compound; space group; method; result
Ir2FeGa; P4/mmm; r²SCAN; heat of formation -0.3 eV/atom
LiCa10In; I4/mmm, tetragonal; r²SCAN; magnetic moment per atom 0.0 Bohr magnetons per atom